Simulation summary

[r2SCAN] IrAl (Pm3̄m), Cl trapped at a vacancy of Al, Cl with 8 Ir and 6 Al neighbors (remark: the real crystal is probably full of vacancies, unlike this ideal one): closest Cl-Ir contact = 2.72 Å, closest Cl-Al contact = 2.97 Å, off-center displacement of Cl from the vacancy at the nearest ideal Al site = 0.00 Å
[r2SCAN] a-InGaO (In:Ga = 1:1), O atom (bonded to 1 In and 2 Ga; 3.33 Å from the defect) at interstitial H (charge -1; as a hydroxyl; nearest metals Ga at 2.5 Å, In at 2.6 Å, Ga at 2.8 Å, In at 3.2 Å and In at 3.3 Å) (remark: not checked against measurements; a learned potential made the glass; metals trap two of the electrons, and in HSE06 such forms are almost never as stable as charge +1; without the cell's charged background, about 0.2 eV higher per unit of positive charge; with the core hole its sign may differ): initial-state oxygen 1s core-electron binding energy minus its mean value in the film without defects = -0.27 eV, defect-induced initial-state shift in the O 1s binding energy of the same atom = -0.28 eV
[a collision-limit estimate on ωB97M(2)//PBE0-D3(BJ)] gas-phase reaction GaMe2(SiCl3) → GaMe2 + SiCl3 (remark: not checked against measurements): upper limit of log10 k∞ (k∞ in s⁻¹) at 200 °C = -15.7, upper limit of log10 k∞ (k∞ in s⁻¹) at 300 °C = -9.8, upper limit of log10 k∞ (k∞ in s⁻¹) at 400 °C = -5.6
[r2SCAN+rVV10 on rescaled rev-vdW-DF2 geometries] outward diffusion of H at the Ru(10-10) surface, 1.4 H atoms/nm², from its most stable site 2.15 to 4.3 Å deep to that up to 2.15 Å deep: Ea (overall, without ZPE) = 0.75 eV
[transition-state theory on optB88-vdW//r2SCAN+rVV10] bare Cu(111), reaction [C5H7O2]* + Zr(NMe2)4 → NMe2* + [C5H7O2]Zr(NMe2)3* (Zr(NMe2)4 = tetrakis(dimethylamido)zirconium) at a full inhibitor layer of acetylacetone (enol) (bound by Hacac → C5H7O2* + ½ H2; 2.7 per nm²), 1.48 nm² cell, gas at 10 Pa (remark: not checked against measurements; a product has no bond to the surface, and might desorb; from a constrained structure, not a true saddle; the product can fall back, so it assumes a further step that takes 1 s; with estimated vibrations): base-10 logarithm of the per-site net rate in s⁻¹ at 150 °C, assuming no competing reactions = 0.1, base-10 logarithm of the per-site net rate in s⁻¹ at 250 °C, assuming no competing reactions = -1.1, base-10 logarithm of the per-site net rate in s⁻¹ at 350 °C, assuming no competing reactions = -2.4
[harmonic transition-state theory on optB88-vdW//rev-vdW-DF2] reaction Mo(CH3NCH2)(N(CH3)2)* → Mo(N(CH3)2)* + CH3NCH2* on Si-terminated hexagonal MoSi2(10-11) (remark: the same calculation in rev-vdW-DF2 missed its lab check on barriers; only an estimate, as no saddle converged): decadic logarithm of the forward rate coefficient in s⁻¹ at 200 °C = 11.2, decadic logarithm of the forward rate coefficient in s⁻¹ at 300 °C = 11.4, decadic logarithm of the forward rate coefficient in s⁻¹ at 400 °C = 11.5, log10 of the reverse rate constant in s⁻¹ at 300 °C, per site at unit coverages = 8.3
[PBEsol] Ga/V co-substituted anatase TiO₂ with 1 Ga and 1 V on the Ti sublattice per 8 f.u., lowest-energy configuration found, relaxed to zero stress, space group P4̄2m, parent anatase axes with a ≤ b (remark: the same calculation in r2SCAN+rVV10 missed its lab check): soft-mode wavenumber along a = 119 cm⁻¹, frequency of the soft mode polarized along b = 119 cm⁻¹, soft-mode frequency along the c axis = 302 cm⁻¹, Δε_soft/ε_ion along a = 0.14, ratio of the soft-mode dielectric strength to the ionic permittivity along b = 0.14, ratio of the soft-mode dielectric strength to the ionic permittivity along c = 0.34
[harmonic transition-state theory on r2SCAN+rVV10//rev-vdW-DF2] WF₂(ads) → WF(ads) + F(ads) on Si-terminated tetragonal WSi₂(112) (remark: the same calculation in rev-vdW-DF2 missed its lab check on barriers): decadic logarithm of the forward rate coefficient in s⁻¹ at 200 °C = 11.9, decadic logarithm of the forward rate coefficient in s⁻¹ at 300 °C = 12.0, decadic logarithm of the forward rate coefficient in s⁻¹ at 400 °C = 12.0, log10 of the reverse rate constant in s⁻¹ at 300 °C, per site at unit coverages = -0.5
[r2SCAN+rVV10] InP(100)-(2×2), ending in P dimers with one H each, etch step *PH + HBr(g) → Br (on 2 In) + *PH-H (HBr splitting its H-Br bond), surface area of 1.39 nm² per cell (remark: not checked against measurements): energy barrier from the adsorbed state = 0.56 eV, TS energy relative to separated reactants = 0.08 eV, backward reaction barrier = 1.33 eV
[optB88-vdW//rev-vdW-DF2] SiHI₂(ads) on PtSi(011) (b < a < c setting) with outermost Si layer (remark: the same calculation in rev-vdW-DF2 missed its lab check): formation energy referenced to gas-phase HI, SiH₄ and H₂ = -2.72 eV
[HSE06//r2SCAN+rVV10] fluorine-covered MgO(111) starting from 13.1 bridge-bonded F per nm², after 6.6 substitutions per nm² of one O by 2 F, surface area of 0.92 nm² per cell (remark: a rebuilt layer, which a real surface needn't reach): valence band edge of the top half of the slab, referenced to the vacuum level = -9.48 eV, CBM of the slab's upper half vs. vacuum = -2.61 eV
[r2SCAN on r2SCAN+rVV10 geometries] uncovered (110) face of tungsten, C atom (bonded to 2 H, C and Ru, and to 2 W of the surface) of intact adsorbed (2,4-dimethylpentadienyl)(ethylcyclopentadienyl)ruthenium, surface coverage 0.88 nm⁻² (remark: partly dissociated, with a bond stretched by over 18%): Bader charge on C in the ground state = -0.45 e, C Bader charge (core-hole state, incl. hole charge) = -1.23 e, extra electrons in the adsorbate's Bader volumes with the core hole relative to the ground state (overestimate of charge transfer) = 0.77
[DD-r2SCAN] wurtzite aluminum nitride (P6₃mc), V_Al, spin-polarized, total moment 1 μB at charge state -2 and 0 μB at charge state -3, not the lowest-energy structure but a metastable one at charge state -2 (remark: such values missed their lab check): vertical emission energy for recombination of a conduction band electron with the defect in charge state -2 = 2.37 eV, vertical photoionisation energy for electron release from charge state -3 = 4.09 eV, vertical optical emission energy, defect to valence band, charge -3 before capture = 2.56 eV, vertical valence-band-to-defect transition energy, initial charge -2 = 4.27 eV
[RPBE] Al3Y (P63/mmc), interstitial C (remark: not checked against measurements): relative formation energy of C (most stable site = 0) under extreme Al-rich conditions, at which a native defect forms at no energy cost = 0.00 eV, relative formation energy of C (most stable site = 0) under extreme Y-rich conditions, at which a native defect forms at no energy cost = 0.00 eV, formation energy relative to the most stable C site, at the midpoint of the chemical potential range = 0.00 eV
[HSE06+rVV10 on r2SCAN+rVV10 geometries] Al adatom on freestanding pristine 1H-WSe₂ monolayer, biaxially stretched by 2%, as-landed position, N_sheet = 81 with PBC (remark: the spin state depends on the k-mesh): highest occupied molecular orbital (HOMO) energy with respect to the vacuum on the atom's side of the sheet = -3.98 eV, energy of the lowest unoccupied state referenced to the atom-side vacuum level = -3.72 eV
[rev-vdW-DF2] Cl loss from SiCl₂N(CH₃)₂* to give SiClN(CH₃)₂* and Cl* on Si-terminated C49-TiSi₂(021) (a axis shortest, b axis longest) (remark: not checked against measurements): reaction energy at infinite separation of the adsorbed species = -0.64 eV